CoRh₂, film with its surfaces parallel to the (0001) planes, about 13 Å thick ({111} on the underlying cubic axes) by MS-PBEl → net moment 0.72 μB/atom
(001)-oriented NbO₄V surface in I4₁/a, 5.1 Å film by HSE06 → net moment 0.33 μB/atom
PtNiO2, (11-20) film, about 7 Å thick (on the ordered crystal's own axes) by PBEsol (remark: not the ground state) → net moment 0.21 μB/atom
Ce₂InPd₂ in P4/mbm by LDA (remark: doubtful) → net moment 0.02 μB/atom
AlFe₂, film with its surfaces parallel to the (0001) planes, about 10 Å thick ({111} on the underlying cubic axes), with Co for the outermost Fe by optB86b-vdW → net moment 1.21 μB/atom
GeMnSi in Fmm2 by PBEsol → net moment 0.32 μB/atom
Fe4Rh5Zn in P4/mmm, (110) surface, 8.4 Å film by WC → net moment 1.70 μB/atom
(100)-oriented Fe₂NiPt surface in I4̄m2, 3.7 Å film by r²SCAN → net moment 1.90 μB/atom
Co₂Ni₂Pt, film with its surfaces parallel to the (001) planes, about 8 Å thick ({110} on the underlying tetragonal axes), with Pd for the outermost Co by r²SCAN → net moment 0.87 μB/atom
(100)-oriented Cl₃FRb₂V surface in Immm, 10.5 Å film by HSE06 (remark: not the ground state) → net moment 0.43 μB/atom
Cr₂Pt₄Rh₃ in C2/m by r²SCAN (remark: not the ground state; doubtful) → net moment 0.41 μB/atom
(100)-oriented FeZr₃ surface in Cmcm, 8.1 Å film by r²SCAN+rVV10 → net moment 0.31 μB/atom